DFT results

crystal  space group  system  functional  remark  result
tetragonal strontium titanate  -  Hg_Ti, μ_tot(q = -1) = 1 μB, μ_tot(q = -2) = 0 μB  HISS + one-dimensional multiphonon theory with HSE06 coupling  one charge is never the lowest (negative U); the carrier changes its orbital on the way; depends on the cell's size; may include a distortion of the host itself; from an extrapolated curve; other routes probably dominate; such values missed their lab check badly, and real capture can be far faster  direct multiphonon capture cross-section at 300 K (hole capture at charge -2) 4.9e-15 cm²
wurtzite beryllium oxide  P63mc  Li_Be, μ_tot(q = 0) = 1 μB, μ_tot(q = -1) = 0 μB  r2SCAN + one-dimensional multiphonon theory with HSE06 coupling  from an extrapolated curve; near or past the s-wave limit, so it only shows fast capture; such values missed their lab check badly, and real capture can be far faster  direct multiphonon capture cross-section at 300 K (hole capture at charge -1) 9.4e-13 cm²
HZO  Pc  v_Zr–v_O complex, O site, 1 Hf + 2 Zr neighbours at a mean 2.11 Å, net moment 1 μB at charge +1 and 0 μB at charge 0, metastable form at charge +1  HSE06 + one-dimensional multiphonon theory  the carrier changes its orbital on the way; the host also self-traps holes; from an extrapolated curve; other routes probably dominate; such values missed their lab check badly, and real capture can be far faster  direct multiphonon capture cross-section at 300 K (hole capture at charge 0) 4.5e-18 cm²; direct multiphonon capture cross-section at 150 K (hole capture at charge 0) 6.6e-18 cm²; direct multiphonon capture cross-section at 450 K (hole capture at charge 0) 3.5e-18 cm²; direct multiphonon capture coefficient at 300 K (hole capture at charge 0) 3.3e-11 cm³/s; activation energy of the capture cross-section near 300 K (hole capture at charge 0) -0.02 eV
monoclinic zirconia  -  Ag_Zr, μ_tot(q = -1) = 0 μB, μ_tot(q = -2) = 1 μB  DD-r2SCAN + one-dimensional multiphonon theory with HSE06 coupling  the host also self-traps holes; other routes probably dominate; such values missed their lab check badly, and real capture can be far faster  direct multiphonon capture cross-section at 300 K (hole capture at charge -2) 1e-17 cm²
alpha-alumina  R-3c  In_Al, μ_tot(q = 0) = 0 μB, μ_tot(q = -1) = 1 μB  r2SCAN + one-dimensional multiphonon theory with HSE06 coupling  one charge is never the lowest (negative U); from an extrapolated curve; such values missed their lab check badly, and real capture can be far faster  direct multiphonon capture cross-section at 300 K (electron capture at charge 0) 2.3e-15 cm²
beta-gallium oxide  C2/m  v_O–C_O complex, at O sites with 3 Ga neighbors (average 1.91 Å) and 4 Ga neighbors (average 2.01 Å), spin moment 1 μB in the +1 charge state and 0 μB in the 0 charge state, with the 0 charge state in a metastable structure  r2SCAN + one-dimensional multiphonon theory with HSE06 coupling  one charge is never the lowest (negative U); a lower electronic state was found; other routes probably dominate; such values missed their lab check badly, and real capture can be far faster  direct multiphonon capture cross-section at 300 K (electron capture at charge +1) 7.8e-19 cm²
4H-silicon carbide  -  C_i–P_C complex, hexagonal C site, spin moment 0 μB in charge state +1 and 1 μB in charge state 0  HISS + one-dimensional multiphonon theory with HSE06 coupling  may be a broken-symmetry spin state; it has rearranged away from the named sites; the carrier moves to other atoms on the way, and a lower barrier may exist; one vibration describes it poorly; such values missed their lab check badly, and real capture can be far faster  direct multiphonon capture cross-section at 300 K (hole capture at charge 0) 8.3e-22 cm²
bixbyite indium oxide  Ia-3  v_In–Ti_In complex, on In bonded to 6 O at 2.18 Å on average and In bonded to 6 O at 2.19 Å on average, magnetization 1 μB per cell at charge +1 and 0 μB per cell at charge 0  DD-r2SCAN + one-dimensional multiphonon theory with HSE06 coupling  one charge is never the lowest (negative U); other routes probably dominate; such values missed their lab check badly, and real capture can be far faster  direct multiphonon capture cross-section at 300 K (electron capture at charge +1) 5.5e-17 cm²
monoclinic hafnium oxide  -  v_O–S_O complex, at O sites with 3 Hf neighbors (average 2.08 Å) and 3 Hf neighbors (average 2.08 Å), spin moment 1 μB in the +3 charge state and 0 μB in the +2 charge state, with the +2 charge state in a metastable structure  DD-r2SCAN + one-dimensional multiphonon theory with HSE06 coupling  it has rearranged away from the named sites; one charge is never the lowest (negative U); the host also self-traps holes; the repulsion is overstated; such values missed their lab check badly, and real capture can be far faster  direct multiphonon capture cross-section at 300 K (hole capture at charge +2) 1.7e-19 cm²
hexagonal lanthanum oxide  P-3m1  Ge_La, total magnetic moment 1 μB for q = 0 and 0 μB for q = -1, metastable configuration at q = -1  DD-r2SCAN + one-dimensional multiphonon theory with HSE06 coupling  one charge is never the lowest (negative U); one vibration describes it poorly; depends on where the coupling is taken; such values missed their lab check badly, and real capture can be far faster  direct multiphonon capture cross-section at 300 K (electron capture at charge 0) 1.3e-17 cm²
zinc blende gallium arsenide  -  W_i, μ_tot(q = +2) = 2 μB, μ_tot(q = +1) = 1 μB  DD-r2SCAN + one-dimensional multiphonon theory with HSE06 coupling  from an extrapolated curve; such values missed their lab check badly, and real capture can be far faster  direct multiphonon capture cross-section at 300 K (hole capture at charge +1) 1.1e-17 cm²
beta-silicon nitride  -  Au_Si, μ_tot(q = 0) = 1 μB, μ_tot(q = -1) = 0 μB  HSE06 + one-dimensional multiphonon theory  the spin is unsure; from an extrapolated curve; depends on where the coupling is taken; such values missed their lab check badly, and real capture can be far faster  direct multiphonon capture cross-section at 300 K (hole capture at charge -1) 1.2e-14 cm²; direct multiphonon capture cross-section at 450 K (hole capture at charge -1) 1.3e-14 cm²; direct multiphonon capture coefficient at 300 K (hole capture at charge -1) 1.4e-07 cm³/s; activation energy of the capture cross-section near 300 K (hole capture at charge -1) 0.00 eV
zinc blende ZnS  F-43m  Co_Zn, μ_tot(q = 0) = 3 μB, μ_tot(q = -1) = 2 μB  HISS + one-dimensional multiphonon theory with HSE06 coupling  such values missed their lab check badly, and real capture can be far faster  direct multiphonon capture cross-section at 300 K (electron capture at charge 0) 2.3e-16 cm²
wurtzite GaN  P63mc  Zn on Ga's site next to a vacancy of N, net spin 1 μB at charge +1 and 0 μB at charge 0  r2SCAN + one-dimensional multiphonon theory with HSE06 coupling  one charge is never the lowest (negative U); such values missed their lab check badly, and real capture can be far faster  direct multiphonon capture cross-section at 300 K (hole capture at charge 0) 8.1e-17 cm²
wurtzite aluminum nitride  -  v_Al–Mg_Al complex, total magnetic moment 2 μB for q = +2 and 1 μB for q = +1, metastable configuration at q = +1  r2SCAN + one-dimensional multiphonon theory with HSE06 coupling  the same atoms are lower as another defect; one charge is never the lowest (negative U); such values missed their lab check badly, and real capture can be far faster  direct multiphonon capture cross-section at 300 K (hole capture at charge +1) 1.3e-18 cm²
alpha-quartz germanium dioxide  P3121  Y_Ge, μ_tot(q = +1) = 2 μB, μ_tot(q = 0) = 1 μB  HSE06 + one-dimensional multiphonon theory  it has rearranged away from the named sites; the same atoms are lower as another defect; the spin is unsure; the carrier changes its orbital on the way; a real capture probably passes through an excited state; one vibration describes it poorly; from an extrapolated curve; near or past the s-wave limit, so it only shows fast capture; such values missed their lab check badly, and real capture can be far faster  direct multiphonon capture cross-section at 300 K (hole capture at charge 0) 3e-15 cm²; direct multiphonon capture cross-section at 150 K (hole capture at charge 0) 2.7e-15 cm²; direct multiphonon capture cross-section at 450 K (hole capture at charge 0) 3.1e-15 cm²; direct multiphonon capture coefficient at 300 K (hole capture at charge 0) 1.1e-08 cm³/s; activation energy of the capture cross-section near 300 K (hole capture at charge 0) 0.00 eV
rhombohedral LaAlO3  R-3c  Mn on Al's site, net spin 3 μB at charge +1 and 4 μB at charge 0  HSE06 + one-dimensional multiphonon theory  from an extrapolated curve; other routes probably dominate; such values missed their lab check badly, and real capture can be far faster  direct multiphonon capture cross-section at 300 K (electron capture at charge +1) 1.6e-20 cm²; direct multiphonon capture cross-section at 150 K (electron capture at charge +1) 3.2e-21 cm²; direct multiphonon capture cross-section at 450 K (electron capture at charge +1) 7.6e-20 cm²; direct multiphonon capture coefficient at 300 K (electron capture at charge +1) 2.5e-13 cm³/s; activation energy of the capture cross-section near 300 K (electron capture at charge +1) 0.09 eV
BN  F-43m  interstitial B, net spin 0 μB at charge +1 and 1 μB at charge 0, in a metastable form at charge +1  r2SCAN + one-dimensional multiphonon theory with HSE06 coupling  the carrier changes its orbital on the way; one vibration describes it poorly; from an extrapolated curve; other routes probably dominate; near or past the s-wave limit, so it only shows fast capture; such values missed their lab check badly, and real capture can be far faster  direct multiphonon capture cross-section at 300 K (electron capture at charge +1) 4.4e-13 cm²
α-quartz silica  -  Zr_Si–Ge_Si complex, μ_tot(q = 0) = 0 μB, μ_tot(q = -1) = 1 μB  r2SCAN + one-dimensional multiphonon theory with HSE06 coupling  the same atoms are lower as another defect; the pair isn't bound at some charges; one vibration describes it poorly; other routes probably dominate; such values missed their lab check badly, and real capture can be far faster  direct multiphonon capture cross-section at 300 K (hole capture at charge -1) 1.4e-24 cm²
InGaZnO4  P2/m  Hf on In's site next to interstitial F, with its cations ordered, on the In site with 6 O neighbours at a mean 2.19 Å, net spin 1 μB at charge +1 and 0 μB at charge 0, in a metastable form at charge 0  r2SCAN + one-dimensional multiphonon theory with HSE06 coupling  other routes probably dominate; such values missed their lab check badly, and real capture can be far faster  direct multiphonon capture cross-section at 300 K (electron capture at charge +1) 3.3e-16 cm²
rutile (titanium dioxide)  -  Cr_Ti, μ_tot(q = +2) = 0 μB, μ_tot(q = +1) = 1 μB  HISS + one-dimensional multiphonon theory with HSE06 coupling  a lower electronic state was found; depends on the cell's size; the host also self-traps holes; other routes probably dominate; such values missed their lab check badly, and real capture can be far faster  direct multiphonon capture cross-section at 300 K (hole capture at charge +1) 1.1e-20 cm²
C-type yttrium oxide  -  Cu_Y, 6-fold O-coordinated Y site, mean distance 2.28 Å, total magnetic moment 2 μB for q = 0 and 1 μB for q = -1, metastable configuration for q = 0  HISS + one-dimensional multiphonon theory with HSE06 coupling  the host also self-traps holes; from an extrapolated curve; near or past the s-wave limit, so it only shows fast capture; such values missed their lab check badly, and real capture can be far faster  direct multiphonon capture cross-section at 300 K (hole capture at charge -1) 1e-14 cm²
bixbyite scandium oxide  -  N_O, μ_tot(q = 0) = 1 μB, μ_tot(q = -1) = 0 μB  r2SCAN + one-dimensional multiphonon theory with HSE06 coupling  from an extrapolated curve; other routes probably dominate; near or past the s-wave limit, so it only shows fast capture; such values missed their lab check badly, and real capture can be far faster  direct multiphonon capture cross-section at 300 K (hole capture at charge -1) 1.4e-14 cm²
Cu2O  Pn-3m  Cl on O's site, net spin 1 μB at charge 0 and 0 μB at charge -1, in a metastable form at charge 0  HSE06 + one-dimensional multiphonon theory  it has rearranged away from the named sites; one charge is never the lowest (negative U); one vibration describes it poorly; from an extrapolated curve; other routes probably dominate; such values missed their lab check badly, and real capture can be far faster  direct multiphonon capture cross-section at 300 K (hole capture at charge -1) 2e-17 cm²; direct multiphonon capture cross-section at 150 K (hole capture at charge -1) 1.6e-17 cm²; direct multiphonon capture cross-section at 450 K (hole capture at charge -1) 3.6e-17 cm²; direct multiphonon capture coefficient at 300 K (hole capture at charge -1) 1.7e-10 cm³/s; activation energy of the capture cross-section near 300 K (hole capture at charge -1) 0.03 eV